DFT results

According to r2SCAN on HSE06 geometries, Si on Hf's site next to a vacancy of O in HfO2 (Pca21) (charge -3, spin 1/2, on the O site with 3 Hf at a mean 2.10 Å, about C1 symmetry) (remark: the electron may be partly the host's own) has a total hafnium spin population of 0.48 electrons, a total oxygen spin population of 0.25 electrons and a total silicon spin population of 0.27 electrons.